Q: What does r²SCAN give for Si3Ge:Tl (P-4m2, [Tl] = 7.5×10²⁰ cm⁻³, 2.08% of Si sites) (ordered alloy, periodic neutral dopants, 2Si+2Ge neighbor site, undoped r2SCAN lattice parameters, site sym. mm2, w/o SOC) (remark: the same calculation in HSE06 missed its lab check; another form is close in energy, and other methods may prefer it; the mass is rough, as the band is strongly mixed)?
A: The optical (conductivity) effective mass of holes is 0.366 m_0 and the ħω_p is 1.69 eV.